Task: estimate the r2SCAN+SOC result for a SnAg₅(010) slab (C2/m) (8.8 Å film).
Answer: near-Fermi-level density of states (DOS, window half-width ≈ 0.2 eV) 0.239 states/eV per atom

Task: estimate the BEEF-vdW result for a VNb₂Ti(110) slab (F4̄3m) (4.5 Å film).
Answer: near-Fermi-level density of states (DOS, window half-width ≈ 0.2 eV) 1.492 states/eV per atom, spin polarization ratio near the Fermi energy 7.23 % and max. atomic spin moment ms 1.272 μ_B

Q: What does r2SCAN give for a Nb₂Te₃(100) slab (C2/m) (6.2 Å film)?
A: The near-Fermi-level density of states (DOS, window half-width ≈ 0.2 eV) is 0.444 states/eV per atom.

Task: estimate the LDA result for a (001) film of WCr2 (about 13 Å thick).
Answer: near-Fermi-level density of states (DOS, window half-width ≈ 0.2 eV) 0.940 states/eV per atom, spin polarization ratio near the Fermi energy -10.69 % and max. atomic spin moment ms 1.601 μ_B

Q: What does WC give for AlNi₂Mg (P4/mmm)?
A: The near-Fermi-level density of states (DOS, window half-width ≈ 0.2 eV) is 0.526 states/eV per atom and the mean carrier speed at the Fermi energy is 4.954 10⁵ m/s.

Q: What does r2SCAN give for a CoBaSi(100) slab (P4/nmm) (5.8 Å film)?
A: The near-Fermi-level density of states (DOS, window half-width ≈ 0.2 eV) is 0.601 states/eV per atom, the max. atomic spin moment ms is 0.000 μ_B and the spin polarization ratio near the Fermi energy is 9.64 %.

Task: estimate the r2SCAN+rVV10 result for Al₅NiPtBa (Imm2).
Answer: near-Fermi-level density of states (DOS, window half-width ≈ 0.2 eV) 0.298 states/eV per atom

Task: estimate the r2SCAN result for Cu₄Co₃ (Imm2).
Answer: near-Fermi-level density of states (DOS, window half-width ≈ 0.2 eV) 0.647 states/eV per atom, spin polarization ratio near the Fermi energy -59.53 % and max. atomic spin moment ms 1.940 μ_B

Q: What does r2SCAN give for a Cd₄NaAs₃(112̄0) slab (R3̄m) (6.7 Å film)?
A: The near-Fermi-level density of states (DOS, window half-width ≈ 0.2 eV) is 0.088 states/eV per atom.

Q: What does LDA+SOC give for a Zn₂PtCo(110) slab (Fm3̄m) (4.2 Å film)?
A: The near-Fermi-level density of states (DOS, window half-width ≈ 0.2 eV) is 1.406 states/eV per atom, the max. atomic spin moment ms is 1.205 μ_B and the max. abs. orbital moment on a single atom is 0.152 μ_B.

Q: What does r2SCAN give for a Ni₂SrP₂(100) slab (I4/mmm) (11.7 Å film)?
A: The near-Fermi-level density of states (DOS, window half-width ≈ 0.2 eV) is 0.629 states/eV per atom.

Q: What does LDA give for a Ga₂Pt₂Ba(100) slab (P4/nmm) (6.7 Å film) (remark: doubtful)?
A: The near-Fermi-level density of states (DOS, window half-width ≈ 0.2 eV) is 0.404 states/eV per atom.

Q: What does PBEsol give for Rh₅Y₄Ca (P4/mmm)?
A: The near-Fermi-level density of states (DOS, window half-width ≈ 0.2 eV) is 0.442 states/eV per atom, the VRH shear modulus G is 37.71 GPa, the polycrystalline Young's modulus (Hill) is 101.2 GPa, the elastic constant C11 is 154.1 GPa, the elastic constant C12 is 90.02 GPa and the elastic constant C13 is 80.06 GPa.

Q: What does HSE06 give for a Ni₂ScB₂C(100) slab (I4/mmm) (5.0 Å film)?
A: The near-Fermi-level density of states (DOS, window half-width ≈ 0.2 eV) is 0.401 states/eV per atom.

Q: What does HSE06 give for the (100) surface of ZrCoSi (Pnma) (16.0 Å film)?
A: The near-Fermi-level density of states (DOS, window half-width ≈ 0.2 eV) is 0.438 states/eV per atom.

Q: What does BEEF-vdW give for an isolated sheet of Sn₃NbS₈ (C2/m) (1 layer)?
A: The near-Fermi-level density of states (DOS, window half-width ≈ 0.2 eV) is 0.179 states/eV per atom.

Q: What does BEEF-vdW give for URuGa (P-62m)?
A: The near-Fermi-level density of states (DOS, window half-width ≈ 0.2 eV) is 1.660 states/eV per atom, the spin polarization ratio near the Fermi energy is 49.39 % and the max. atomic spin moment ms is 1.843 μ_B.

Q: What does rev-vdW-DF2 give for a Bi₃SeS₃(010) slab (P2₁/m) (3.8 Å film) (remark: doubtful)?
A: The near-Fermi-level density of states (DOS, window half-width ≈ 0.2 eV) is 0.312 states/eV per atom.

Task: estimate the vdW-DF2 result for SnPd₂Tb (Fm3̄m).
Answer: near-Fermi-level density of states (DOS, window half-width ≈ 0.2 eV) 1.267 states/eV per atom, mean carrier speed at the Fermi energy 2.141 10⁵ m/s, spin polarization ratio near the Fermi energy -58.45 % and max. atomic spin moment ms 5.681 μ_B

Task: estimate the PBEsol result for Ga₂Au₃Pd₃ (P6̄2m).
Answer: near-Fermi-level density of states (DOS, window half-width ≈ 0.2 eV) 0.417 states/eV per atom

Q: What does PBEsol give for a Sn₆CuCo(101̄0) slab (R3̄) (5.3 Å film)?
A: The near-Fermi-level density of states (DOS, window half-width ≈ 0.2 eV) is 0.746 states/eV per atom.

Q: What does vdW-DF2 give for a Co₂Fe₇(0001) slab (P3̄m1) (21.8 Å film)?
A: The near-Fermi-level density of states (DOS, window half-width ≈ 0.2 eV) is 0.588 states/eV per atom, the spin polarization ratio near the Fermi energy is -44.91 % and the max. atomic spin moment ms is 2.987 μ_B.

Task: estimate the PBEsol+SOC result for SrMoNiP2 (I-4m2).
Answer: near-Fermi-level density of states (DOS, window half-width ≈ 0.2 eV) 0.452 states/eV per atom

Q: What does r2SCAN give for a Mo₈Ti(100) slab (I4/mmm) (9.4 Å film)?
A: The near-Fermi-level density of states (DOS, window half-width ≈ 0.2 eV) is 0.738 states/eV per atom.